DFT results

Crystal  Symmetry  Theory  Result
TiIr₅  Cmmm  r2SCAN  unscreened plasma energy of free electrons 5.65 eV; least unscreened plasma energy over polarisations 4.16 eV; plasmonic quality −ε1/ε2 at 633 nm 0.11; sunlight absorbed by an opaque piece 30 %; daylight through a 10 nm film 10 %; width of hyperbolic range 0.00 eV
ZnMn₄N₃  P6₃/mmc  r2SCAN  field gradient Vzz (Zn) -5.79 ×10²¹ V/m²; field gradient's asymmetry (Zn) 0.04; quadrupole coupling size (Zn) 17.1 MHz; highest NQR line (Zn) 5.12 MHz
W₂NiRh  Pmm2  r2SCAN  states at Fermi level with spin-orbit coupling 0.65 per eV per atom; cohesive energy with spin-orbit coupling 6.26 eV/atom
La₆PtN₄  Cmcm  r2SCAN  volume 21.2 Å³ per atom
Ba₂PbB₆O₁₂  R-3c  r2SCAN  distance to the next valence band 0.00 eV
LaIr2SnGe  P4/nmm  r2SCAN  states at Fermi level with spin-orbit coupling 0.61 per eV per atom
Cu₂SnTe₃  Fdd2  r2SCAN+rVV10  mean Bader charge (Cu) 0.20 e; mean Bader charge (Sn) 0.73 e; mean Bader charge (Te) -0.38 e
Co₃Cr₃Sb₂O₁₆  P1  r2SCAN+U  nearest neighbours (Cr–O) 1.81 Å; nearest neighbours (Co–O) 1.83 Å; nearest neighbours (Sb–O) 1.93 Å